Simulation summary

We ran ωB97M-V//ωB97X-D3(BJ) on gaseous GaMe2(OAc) (name: (acetato)dimethylgallium) (remark: not checked against measurements; the ion is at best metastable) and found that its adiabatic EA with rearrangement of the anion is -0.20 eV and its vertical detachment energy (VDE) of the structurally rearranged anion is 1.73 eV.
When scandium on the silicon site in low quartz (silicon(IV) oxide) (Δμ_i = 0 for all elements, relative to the elemental phases) is calculated with rev-vdW-DF2 with HSE06 band edges (remark: not converged with the cell's size; not checked against measurements), the E_form (E_F at midgap) is 0.07 eV and the defect charge state q (E_F at midgap) is -1 e.
When one impact of a neutral 50 eV Ar atom on initially adsorbate-free p(2×2) asymmetric-dimer Si(100) slab with F added at an areal density of 13.5 nm⁻² (incident at 75° from the normal, on a line that passes 1.42 Å from F 0.9 Å above the top and 1.69 Å from F 0.3 Å above the top, slab at 0 K, depths below the host's highest atom, negative above it) is calculated with r2SCAN molecular dynamics (remark: one trajectory, not a mean), the distance from the impinging particle to its closest neighbor after 0.8 fs of simulation time is 3.31 angstrom, the distance from the impinging particle to its closest neighbor after 5 fs of simulation time is 3.26 angstrom, the distance from the impinging particle to its closest neighbor after 9.2 fs of simulation time is 2.91 angstrom, the distance from the impinging particle to its closest neighbor after 13.4 fs of simulation time is 2.51 angstrom, the distance from the impinging particle to its closest neighbor after 17.6 fs of simulation time is 2.23 angstrom and the distance from the impinging particle to its closest neighbor after 21.8 fs of simulation time is 2.16 angstrom.
We ran r2SCAN+rVV10 on the band of the antisymmetric Mg-F stretch of F bonded to three Mg (mixed with the motion of the slab's own bonds; 15 modes per cell) on fluorinated MgO(111), with 13.1 bridging F per nm² (in-plane cell area of 0.9 nm²) (remark: such values missed their lab check in r2SCAN+rVV10) and found that its harmonic vibrational frequency of the band's lowest mode is 410 cm-1 and its harmonic wavenumber of the highest mode in the band is 461 cm-1.
When an O atom (bonded to 2 In and 1 Ga; 2.79 Å from the defect) at an O vacancy holding two H (charge +2; as one H on metal and a hydroxyl; the missing O was bonded to 4 In; nearest metals In at 2.1 Å, In at 2.3 Å, In at 2.6 Å, In at 2.6 Å and In at 3.3 Å) in amorphous InGaZnO_x (In/Ga/Zn molar ratio 4/2/3) is calculated with DFT-r2SCAN (remark: not checked against measurements; a learned potential made the glass; without the cell's charged background, about 0.2 eV higher per unit of positive charge; with the core hole its sign may differ), the initial-state chemical shift of the O 1s binding energy from its mean in the defect-free film is 0.37 eV and the initial-state oxygen 1s core-electron binding energy minus that of the same atom without the defect is 0.32 eV.
When the reaction N-Ti(NMe2)3* + NH3 → N-Ti(NH2)(NMe2)2* + HNMe2 (co-reactant's ligand exchange; following N-H* + Ti(NMe2)4 → N-Ti(NMe2)3* + HNMe2; the grafted Ti is bonded to one NH of the surface) on β-Si3N4(0001) terminated with 6.0 NH2 and 6.0 NH groups per nm² (A = 1.50 nm² per surface cell) is calculated with r2SCAN+rVV10 (remark: this method missed its lab check on barriers; includes a rearrangement after desorption), the energetic span δE, max(E_j − E_i) with state j after state i, desorption included is 0.85 eV.
When the surface reaction NH_ad → H_ad + N_ad on Ir(111) in the presence of 7.8 coadsorbed NH per nm² (in-plane cell area 1.03 nm²) is calculated with r2SCAN+rVV10//rev-vdW-DF2 (remark: not checked against measurements), the reaction energy relative to isolated adsorbed species, without coadsorbate interactions is -0.21 eV.
When the reaction Ru(C2H5)Cp(CO)2* → RuCp(CO)2* + C2H5* on Ru(0001) precovered with 10.1 O per nm² (in-plane cell area 1.59 nm²) is calculated with harmonic transition-state theory on optB88-vdW//rev-vdW-DF2 (remark: the same calculation in rev-vdW-DF2 missed its lab check on clean surfaces' barriers; may be too fast, as any rise to the separated fragments isn't counted), the log10 of the rate constant of the forward reaction in s⁻¹ at 200 °C is 7.4, the log10 of the rate constant of the forward reaction in s⁻¹ at 300 °C is 8.6 and the log10 of the rate constant of the forward reaction in s⁻¹ at 400 °C is 9.4.
When a Zn atom (bonded to 4 O at 1.89 to 2.03 Å) in amorphous InGaZnO_x (In/Ga/Zn molar ratio 4/1/1) (pristine, quenched model 2) is calculated with r2SCAN with semicore states (remark: such values missed their lab check; a learned potential made the glass), the ⁶⁷Zn NMR quadrupolar coupling parameter C_Q is -21.6 MHz.
When interstitial manganese in aluminium nitride (defect charge +1, conc. 1E20 cm-3, w/o free-carrier scattering, directional avg.) is calculated with HSE06 (partly with r2SCAN force constants) + T-matrix and Boltzmann transport (remark: the same calculation in r2SCAN missed its lab check on dopants that give free carriers; the defect's scattering is probably a little low), the lattice contribution to the thermal conductivity at 200 K is 271 W m-1 K-1, the lattice contribution to the thermal conductivity at 400 K is 138 W m-1 K-1 and the lattice contribution to the thermal conductivity at 600 K is 94.8 W m-1 K-1.
We ran RPBE//rev-vdW-DF2 on breakdown of CHNH already adsorbed on cobalt (0001) into CH* and NH* (remark: not checked against measurements) and found that its reaction energy relative to isolated adsorbed species, without coadsorbate interactions is -0.37 eV.
When the gas-phase dissociative ionization e⁻ + TiCpH3 → TiCpH2 + H⁺ + 2 e⁻ is calculated with PBE0-D3(BJ)//ωB97X-D3(BJ) (remark: not checked against measurements), the thermochemical onset at 0 K is 15.89 eV.
When the reaction HCOOH* → HCO* + OH* on Mo(110) precovered with 10.7 F per nm² (1.12 nm² cell) is calculated with rev-vdW-DF2 (remark: this method missed its lab check on clean surfaces' barriers; the layer rearranges into a higher form than its reference, and a lower one may exist; the layer has a lower arrangement that the search missed; the barrier may be too high, as the path starts above the reactants' lowest state), the activation barrier relative to the adsorbed reactant is 0.52 eV and the E_a of the reverse step, with the products adsorbed apart as the reference is 2.06 eV.
When the reaction Al(acac)(CH3)2* → Al(acac)(CH3)* + CH3* on Rh(211) (acac: acetylacetonate) is calculated with harmonic transition-state theory on rev-vdW-DF2 (remark: this method missed its lab check on barriers; an earlier saddle may be higher), the log10 of the rate constant of the forward reaction in s⁻¹ at 200 °C is 13.0, the log10 of the rate constant of the forward reaction in s⁻¹ at 300 °C is 13.1, the log10 of the rate constant of the forward reaction in s⁻¹ at 400 °C is 13.1, the log10 of the reverse rate coefficient in s⁻¹ per surface site at 300 °C, for unit coverages of the reacting species is 3.0 and the base-10 logarithm of the reactive sticking coefficient at 300 °C is 0.0.
When the reaction OH* + iPrOH → OiPr* + H2O (iPrOH = isopropanol) on amorphous HfO2 with 6.7 OH per nm² (1.19 nm² cell) is calculated with rev-vdW-DF2//r2SCAN+rVV10 (remark: not checked against measurements; one patch of a glass that a learned potential made), the reaction energy to the adsorbed products, relative to the separated reactants is -0.91 eV, the energy of the separated products relative to the separated reactants is -0.04 eV and the desorption energy E_des of the gas-phase product is 0.87 eV.
When Rh5Ti3 (space group Pbam, orthorhombic) (r²SCAN meta-GGA geometry, axes labelled b, a, c from longest to shortest) is calculated with r2SCAN with spin–orbit coupling, the (ρ₀λ)_a, constant mean free path is 23.2 ×10⁻¹⁶ Ω m², the b-axis ρ₀λ figure of merit in the constant-mean-free-path approximation is 16.1 ×10⁻¹⁶ Ω m², the product of bulk resistivity and electron mean free path for current along c, with constant mean free path is 18.8 ×10⁻¹⁶ Ω m² and the product of bulk resistivity and electron mean free path ρ_0λ (constant λ, conductivity averaged over directions) is 18.9 ×10⁻¹⁶ Ω m².
When the second intermediate in the aqueous oxidation of the In-As bond of In(OH)2(H2O)-AsH2 (a cluster model of InAs) by H2O2 (3 further explicit waters, etchant at 1 mol/L, multistep oxidation; at this point: with the bond whole and no new group other than water on the metal after the oxidant has split) is calculated with B3LYP-D4/C-PCM, the In–As distance to the leaving group is 2.839 angstrom.
We ran transition-state theory on r2SCAN+rVV10 on the reaction Mo(MeCp)(CO)2(NO) → O* + C8H7MoNO2* (Mo(MeCp)(CO)2(NO) = dicarbonyl(methylcyclopentadienyl)(nitrosyl)molybdenum) at a full inhibitor layer of (dimethylamino)trimethylsilane (bound by SiMe3(NMe2) → SiC5H14N* + ½ H2; 2.0 per nm²), less one molecule per cell, on bare (110) face of tungsten (A = 1.48 nm², P = 10 Pa) (remark: not checked against measurements; an upper limit; with estimated vibrations) and found that its log10 of the reactive sticking coefficient at 250 °C is 0.0.
We ran r2SCAN+rVV10 on the reaction O-SiH2(NEt2)* + H2O → O-SiH2(OH)* + HNEt2 (co-reactant's ligand exchange; following O-H* + SiH2(NEt2)2 → O-SiH2(NEt2)* + HNEt2; the grafted Si is bonded to one O of the surface) on amorphous InGaZnO4 with a surface OH concentration of 6.9 per nm² (A = 1.16 nm² per surface cell) (remark: this method missed its lab check on barriers; a lower path may exist; one patch of a glass that a learned potential made) and found that its E_a from the adsorbed state is 0.73 eV, its apparent activation energy (TS relative to the separated reactants) is -0.11 eV, its reverse barrier from the adsorbed products is 1.00 eV and its energetic span δE, max(E_j − E_i) with state j after state i, desorption included is 0.76 eV.
We ran ωB97M-V without VV10//ωB97X-D3(BJ) on gaseous NiHBr (name: bromohydridonickel) and found that its μ is 2.32 D.
We ran scalar-relativistic MP2 on an isolated pair of neutral Li and Rh atoms (lowest electronic state found, spin-unrestricted) (remark: unlike r2SCAN's) and found that its number of spin-up minus spin-down electrons with the atoms 1.5 Å apart is 0.00 and its number of spin-up minus spin-down electrons with the atoms 1.6 Å apart is 0.00.
We ran optB88-vdW//rev-vdW-DF2 on Al(CH2CHCH2)(N(CH3)2)2 on the Al/Ir-terminated IrAl(110) surface (remark: the same calculation in rev-vdW-DF2 missed its lab check on binding energies) and found that its G_ads (harmonic), 10 Pa, 200 °C is -1.88 eV, its G_ads (harmonic), 10 Pa, 300 °C is -1.52 eV and its G_ads (harmonic), 10 Pa, 400 °C is -1.16 eV.
We ran PBEsol (partly with r2SCAN force constants) + T-matrix and Boltzmann transport on interstitial lithium in alpha-gallium sesquioxide (space group R-3c, rhombohedral) (charge state +1, free-carrier scattering neglected, directionally averaged) (remark: the same calculation in r2SCAN missed its lab check on dopants that give free carriers; the defect's scattering is probably a little low) and found that its defect density threshold for 10% suppression of κ_ph at room temperature is 1.7e+20 per cm³.
When interfacial Zn in the Cu(111)/Ta-TaN(0001) coincidence interface (Ta-terminated TaN, WC structure type) (one solute per 0.66 nm² of interface, lattice-matched at 4:3 surface cells with a 30° twist, mismatch strain of -0.6% and -0.6% taken up by TaN) is calculated with RPBE (remark: the same calculation in r2SCAN missed its lab check; an idealized interface, with no sites tried inside the TaN; the conductor would break within itself first), the Rice-Wang embrittlement energy per solute atom, signed negative for embrittlers and positive for cohesion enhancers, solute ending up on the TaN fracture surface is -0.45 eV.
We ran r2SCAN+rVV10 on Ca/Nb co-substituted Hf0.5Zr0.5O2 (monoclinic, P21/c) with cation fractions of 6.25% and 12.5%, respectively (relaxed lattice parameters and positions (zero stress), one Hf13Zr13Nb4Ca2O64 SQS, no configurational averaging) (remark: not checked against measurements) and found that its smallest pseudocubic lattice constant is 5.106 angstrom, its intermediate pseudocubic lattice parameter is 5.207 angstrom and its maximum pseudocubic lattice parameter is 5.266 angstrom.
We ran harmonic transition-state theory on RPBE//rev-vdW-DF2 on the reaction cyclo[C(CH2CH3)CH2CH2CHCH]* → EtCpH* + H* on Al-terminated RuAl(100) (EtCpH: 1-ethylcyclopentadiene) and found that its log10 of the rate constant of the forward reaction in s⁻¹ at 200 °C is -1.1, its log10 of the rate constant of the forward reaction in s⁻¹ at 300 °C is 1.4, its log10 of the rate constant of the forward reaction in s⁻¹ at 400 °C is 3.1 and its log10 of the reverse rate coefficient in s⁻¹ per surface site at 300 °C, for unit coverages of the reacting species is 3.1.
When the displacement of 2 H2O from aqueous [Fe(H2O)6]³⁺ by one C4H4O6²⁻ ion to form [Fe(C4H4O6)(H2O)4]⁺ (ligand, in any protonation state: L-tartrate) is calculated with r2SCAN-D4/SMD//B3LYP-D4 with 12 explicit outer waters (remark: the same calculation in ωB97M-V/SMD missed its lab check; the method's mean absolute error on like measurements is 1.9 log units), the log10 of the complex formation constant at 25 °C is 10.3.
We ran r2SCAN+rVV10 on an anatase TiO2 supercell of 8 formula units with 1 Ti replaced by B and 1 H added interstitially (lowest in energy of the arrangements tried, cell shape and volume relaxed, space group P1, parent anatase cell axes with a ≤ b) (remark: not checked against measurements) and found that its a is 3.770 angstrom, its length of lattice vector b is 3.780 angstrom, its c is 9.504 angstrom, its volume per f.u. is 33.84 Å³ and its greatest deviation of any interaxial angle from 90° is 1.8 °.
When the gas-phase reaction Zn(NEtMe)2 + H2S → Zn(NEtMe)(SH) + HNEtMe is calculated with ωB97M-V//PBE0-D3(BJ) (remark: not checked against measurements), the reaction enthalpy change, ΔH_rxn (298 K) is -77.9 kJ mol⁻¹, the ΔG (298 K, 1 bar) is -87 kJ mol⁻¹, the ΔG (500 K, 1 bar) is -96 kJ mol⁻¹ and the ΔG (700 K, 1 bar) is -104 kJ mol⁻¹.
When the decomposition SiClF3* → SiF3* + Cl* over Si-terminated PtSi(011), indexed with b < a < c is calculated with optB88-vdW//rev-vdW-DF2 (remark: the same calculation in rev-vdW-DF2 missed its lab check), the activation barrier relative to the adsorbed reactant is 0.56 eV and the apparent activation energy relative to the gas-phase reactant is 0.19 eV.
We ran LAK on In4K (space group I4/mmm, tetragonal) (geometry optimized at the r²SCAN level) and found that its (ρ₀λ)_a, constant mean free path is 17.8 ×10⁻¹⁶ Ω m², its product of bulk resistivity and electron mean free path for current along c, with constant mean free path is 74.9 ×10⁻¹⁶ Ω m² and its product of bulk resistivity and electron mean free path ρ_0λ (constant λ, conductivity averaged over directions) is 23.8 ×10⁻¹⁶ Ω m².
We ran r2SCAN+rVV10 on a freestanding (010)-oriented film of θ-phase Al2O3 (C2/m, 7 cation layers thick) (Miller indices referred to a 11.8 × 2.9 × 5.6 Å cell, clean surface) (remark: not checked against measurements) and found that its energy of the crystal that it was cut from relative to the bulk α (corundum, R-3c) phase is 76.9 meV per cation.